DFT results

indium zinc oxide (amorphous, 5 In per 1 Zn), O atom (bonded to 3 In and 1 Zn; 3.53 Å from the defect) at interstitial H (charge +1; as a hydroxyl; nearest metals Zn at 2.6 Å, In at 2.7 Å, Zn at 2.8 Å, In at 2.9 Å and In at 3.2 Å) by r2SCAN (remark: such values missed their lab check; a learned potential made the glass) -> NQCC C_Q for ¹⁷O 5.01 MHz, quadrupolar asymmetry parameter η$_{Q}$ 0.40
amorphous In-Ga oxide (In:Ga = 3:1), O atom (bonded to 4 In at 2.14 to 2.35 Å), defect-free, quenched sample 4 by r²SCAN with semicore states (remark: such values missed their lab check; a learned potential made the glass) -> NQCC C_Q for ¹⁷O 2.90 MHz
In$_{2}$O$_{3}$ in the amorphous state, O atom (bonded to 4 In; 3.48 Å from the defect) at interstitial H (charge -1; as a hydroxyl; nearest metals In at 2.3 Å, In at 2.6 Å, In at 2.7 Å, In at 2.8 Å and In at 3.0 Å) by LAK on r²SCAN geometries (remark: such values missed their lab check; a learned potential made the glass; it may ionize in a larger cell; metals trap two of the electrons, and in HSE06 such forms are almost never as stable as charge +1; includes a lasting rearrangement of the glass) -> NQCC C_Q for ¹⁷O -1.05 MHz
InGaZnO$_{4}$ in the amorphous state, O atom (bonded to 3 In and 1 Ga; to 2 In and 1 Ga without the defect; 3.85 Å from the defect) at interstitial H (charge +1; as a hydroxyl; nearest metals In at 2.4 Å, In at 2.7 Å, Zn at 2.8 Å, Ga at 2.8 Å and In at 2.9 Å) by HSE06 on r²SCAN geometries (remark: such values missed their lab check; a learned potential made the glass) -> NQCC C_Q for ¹⁷O 2.74 MHz
amorphous InGaZnO_x (In/Ga/Zn molar ratio 1/4/1), O atom (bonded to 3 Ga; 3.18 Å from the defect) at interstitial H (charge -1; as H on metal; nearest metals Ga at 1.6 Å, Ga at 2.5 Å, In at 2.7 Å, Ga at 2.9 Å and Ga at 3.4 Å) by HSE06 on r²SCAN geometries (remark: such values missed their lab check; a learned potential made the glass; usually not the lowest form at this charge) -> NQCC C_Q for ¹⁷O 5.64 MHz
amorphous InGaZnO_x (In/Ga/Zn molar ratio 1/3/6), O atom (bonded to 1 Ga and 3 Zn; 3.67 Å from the defect) at an O vacancy (charge 0; the missing O was bonded to 1 Ga and 3 Zn; nearest metals Zn at 2.1 Å, Zn at 2.1 Å, Zn at 2.5 Å, Ga at 2.6 Å and Ga at 3.1 Å) by r2SCAN (remark: such values missed their lab check; a learned potential made the glass) -> NQCC C_Q for ¹⁷O 2.81 MHz, quadrupolar asymmetry parameter η$_{Q}$ 0.73
amorphous InGaZnO_x (In/Ga/Zn molar ratio 1/2/1), O atom (bonded to 2 Ga and 1 Zn; to 2 Ga and 2 Zn without the defect; 3.64 Å from the defect) at an O vacancy holding two H (charge 0; as two H on metals; the missing O was bonded to 1 In, 2 Ga and 1 Zn; nearest metals Ga at 1.8 Å, Ga at 2.1 Å, In at 2.1 Å, Zn at 2.6 Å and Zn at 3.6 Å) by r2SCAN (remark: such values missed their lab check; a learned potential made the glass) -> NQCC C_Q for ¹⁷O 3.64 MHz, quadrupolar asymmetry parameter η$_{Q}$ 0.55
Ga$_{2}$O$_{3}$ in the amorphous state, O atom (bonded to 3 Ga; 2.75 Å from the defect) at interstitial H (charge +1; as a hydroxyl; nearest metals Ga at 2.4 Å, Ga at 2.5 Å, Ga at 3.0 Å, Ga at 3.3 Å and Ga at 3.4 Å) by r2SCAN (remark: such values missed their lab check; a learned potential made the glass; the sign means little, as η is near 1) -> NQCC C_Q for ¹⁷O -4.94 MHz, quadrupolar asymmetry parameter η$_{Q}$ 0.99
amorphous InGaZnO_x (In/Ga/Zn molar ratio 2/1/3), O atom (bonded to 2 In, 1 Ga and 1 Zn; 3.57 Å from the defect) at an O vacancy holding one H (charge +1; as H on metal; the missing O was bonded to 2 In and 2 Zn; nearest metals In at 1.9 Å, Zn at 1.9 Å, In at 2.4 Å, Zn at 2.4 Å and Zn at 3.7 Å) by LAK on r²SCAN geometries (remark: such values missed their lab check; a learned potential made the glass) -> NQCC C_Q for ¹⁷O -1.86 MHz
amorphous InGaZnO_x (In/Ga/Zn molar ratio 1/3/2), O atom (bonded to 2 Ga and 1 Zn; 3.90 Å from the defect) at interstitial H (charge +1; as a hydroxyl; nearest metals Ga at 2.3 Å, Zn at 2.4 Å, Ga at 3.3 Å, Zn at 3.3 Å and Zn at 3.4 Å) by LAK on r²SCAN geometries (remark: such values missed their lab check; a learned potential made the glass) -> NQCC C_Q for ¹⁷O 3.64 MHz
indium zinc oxide (amorphous, 1 In per 3 Zn), O atom (bonded to 4 Zn; to 1 In and 3 Zn without the defect; 3.88 Å from the defect) at an O vacancy (charge +2; the missing O was bonded to 1 In and 3 Zn; nearest metals Zn at 2.0 Å, Zn at 2.3 Å, In at 2.6 Å, Zn at 2.7 Å and Zn at 3.3 Å) by HSE06 on r²SCAN geometries (remark: such values missed their lab check; a learned potential made the glass) -> NQCC C_Q for ¹⁷O -3.11 MHz
amorphous In-Ga-Zn oxide (In:Ga:Zn = 3:2:1), O atom (bonded to 1 In, 1 Ga and 1 Zn; 2.53 Å from the defect) at an O vacancy holding two H (charge +2; as one H on metal and a hydroxyl; the missing O was bonded to 2 In and 1 Zn; nearest metals In at 1.9 Å, Zn at 2.3 Å, In at 2.6 Å, Ga at 2.9 Å and Ga at 3.3 Å) by LAK on r²SCAN geometries (remark: such values missed their lab check; a learned potential made the glass) -> NQCC C_Q for ¹⁷O 5.12 MHz
gallium zinc oxide (amorphous, 2 Ga per 1 Zn), O atom (bonded to 3 Ga; 3.56 Å from the defect) at interstitial H (charge -1; as a hydroxyl; nearest metals Ga at 2.4 Å, Ga at 2.4 Å, Ga at 2.5 Å, Ga at 2.5 Å and Ga at 2.6 Å) by HSE06 on r²SCAN geometries (remark: such values missed their lab check; a learned potential made the glass; metals trap two of the electrons, and in HSE06 such forms are almost never as stable as charge +1; the sign means little, as η is near 1) -> NQCC C_Q for ¹⁷O 5.05 MHz
amorphous In-Ga-Zn oxide (In:Ga:Zn = 2:2:1), O atom (bonded to 1 In, 1 Ga and 1 Zn; to 2 Ga and 1 Zn without the defect; 2.74 Å from the defect) at interstitial H (charge -1; as H on metal; nearest metals Ga at 1.6 Å, Ga at 2.4 Å, Zn at 2.5 Å, Zn at 3.0 Å and In at 3.5 Å) by HSE06 on r²SCAN geometries (remark: such values missed their lab check; a learned potential made the glass; usually not the lowest form at this charge; includes a lasting rearrangement of the glass) -> NQCC C_Q for ¹⁷O -5.15 MHz
amorphous In-Ga-Zn oxide (In:Ga:Zn = 3:1:2), O atom (bonded to 2 In and 2 Zn at 1.89 to 2.34 Å), defect-free, quenched sample 7 by HSE06 on r²SCAN geometries (remark: such values missed their lab check; a learned potential made the glass) -> NQCC C_Q for ¹⁷O 2.78 MHz
amorphous InGaZnO_x (In/Ga/Zn molar ratio 2/1/1), O atom (bonded to 2 In and 1 Ga at 1.87 to 2.16 Å), defect-free, quenched sample 5 by LAK on r²SCAN geometries (remark: such values missed their lab check; a learned potential made the glass) -> NQCC C_Q for ¹⁷O 4.18 MHz
amorphous In-Ga-Zn oxide (In:Ga:Zn = 1:1:2), O atom (bonded to 1 Ga and 2 Zn; 3.20 Å from the defect) at an O vacancy (charge 0; the missing O was bonded to 1 In, 1 Ga and 2 Zn; nearest metals Ga at 1.7 Å, Zn at 1.7 Å, In at 1.8 Å, Zn at 2.3 Å and In at 3.4 Å) by LAK on r²SCAN geometries (remark: such values missed their lab check; a learned potential made the glass) -> NQCC C_Q for ¹⁷O 4.01 MHz
amorphous In-Ga-Zn oxide (In:Ga:Zn = 4:1:1), O atom (bonded to 3 In and 1 Zn; 3.44 Å from the defect) at an O vacancy (charge 0; the missing O was bonded to 3 In; nearest metals In at 1.5 Å, In at 1.9 Å, In at 2.9 Å, In at 3.5 Å and In at 3.7 Å) by HSE06 on r²SCAN geometries (remark: such values missed their lab check; a learned potential made the glass; the structure isn't a minimum in HSE06) -> NQCC C_Q for ¹⁷O 1.74 MHz
indium zinc oxide (amorphous, 1 In per 5 Zn), O atom (bonded to 1 In and 3 Zn at 1.98 to 2.22 Å), defect-free, quenched sample 1 by LAK on r²SCAN geometries (remark: such values missed their lab check; a learned potential made the glass) -> NQCC C_Q for ¹⁷O 1.84 MHz
amorphous In-Ga-Zn oxide (In:Ga:Zn = 4:2:3), O atom (bonded to 3 In at 2.08 to 2.15 Å), defect-free, quenched sample 2 by r²SCAN with semicore states (remark: such values missed their lab check; a learned potential made the glass) -> NQCC C_Q for ¹⁷O 5.34 MHz
amorphous InGaZnO_x (In/Ga/Zn molar ratio 5/1/6), O atom (bonded to 1 In and 3 Zn; 2.87 Å from the defect) at interstitial H (charge -1; as a hydroxyl; nearest metals In at 2.2 Å, Zn at 2.4 Å, Zn at 2.5 Å, In at 2.5 Å and In at 2.9 Å) by HSE06 on r²SCAN geometries (remark: such values missed their lab check; a learned potential made the glass; metals trap two of the electrons, and in HSE06 such forms are almost never as stable as charge +1; includes a lasting rearrangement of the glass) -> NQCC C_Q for ¹⁷O 2.44 MHz
indium zinc oxide (amorphous, 1 In per 1 Zn), O atom (bonded to 1 In and 3 Zn at 1.93 to 2.24 Å), defect-free, quenched sample 2 by LAK on r²SCAN geometries (remark: such values missed their lab check; a learned potential made the glass) -> NQCC C_Q for ¹⁷O 1.43 MHz
amorphous InGaZnO_x (In/Ga/Zn molar ratio 10/1/1), O atom (bonded to 4 In; 3.74 Å from the defect) at interstitial H (charge -1; as a hydroxyl; nearest metals In at 2.6 Å, Ga at 2.6 Å, Ga at 2.8 Å, In at 2.8 Å and In at 3.1 Å) by HSE06 on r²SCAN geometries (remark: such values missed their lab check; a learned potential made the glass; it may ionize in a larger cell; metals trap two of the electrons, and in HSE06 such forms are almost never as stable as charge +1; includes a lasting rearrangement of the glass; the sign means little, as η is near 1) -> NQCC C_Q for ¹⁷O 1.69 MHz
amorphous InGaZnO_x (In/Ga/Zn molar ratio 3/1/1), O atom (bonded to 2 In, 1 Ga and 1 Zn; 3.53 Å from the defect) at an O vacancy (charge 0; the missing O was bonded to 3 In; nearest metals In at 1.7 Å, In at 2.0 Å, In at 2.6 Å, Zn at 3.3 Å and In at 3.6 Å) by r2SCAN (remark: such values missed their lab check; a learned potential made the glass) -> NQCC C_Q for ¹⁷O 2.79 MHz, quadrupolar asymmetry parameter η$_{Q}$ 0.41